First-principles data

crystal  symmetry  theory  result
Cl6Cs2HgNb  C2/m  r2SCAN+rVV10  chlorine 3p band centre (filled states only, valence band top at zero) -3.87 eV
magnesium metagermanate  P21/m  r2SCAN + spin-orbit coupling  SOC-induced valence-band spin splitting 0.00 meV; spin-splitting coefficient αVB 0.00 eV Å; energy separation of the spin-split conduction bands 0.00 meV; conduction band spin splitting parameter αc 0.00 eV Å
Br2IZr  Ama2  r2SCAN+rVV10  heat of formation -1.4 eV/atom
MgPdSn2Sr  P4/nmm  DFT (r2SCAN)  CIELAB lightness L* 73; colour parameter a* -4; b* (CIELAB color) 2; chroma (C*ab) 4